Simulation summary

[r2SCAN+rVV10] vitreous InGaZnO₄, one H2O molecule, deepest energy well in a single cell, centered 2.33 Å from the closest atom of the undisturbed matrix, with a closest contact of 1.48 Å between H and O (remark: not checked against measurements; a learned potential made the glass; bonds of the glass change; for the intact gas, which may also react with the glass): dissolution energy (referenced to the free gas, negative if favorable) = -1.22 eV, zero-point vibrational energy (ZPVE) correction to the solution energy = 0.10 eV
[PBEsol on r2SCAN geometries] amorphous Ta₅₀C₂₅N₂₅ with one added Ti atom, initially placed in the largest voids and relaxed, averaged over sites (remark: not checked against measurements; a learned potential made the glass; the glass settled further at some sites): solution energy relative to bulk Ti = -1.63 eV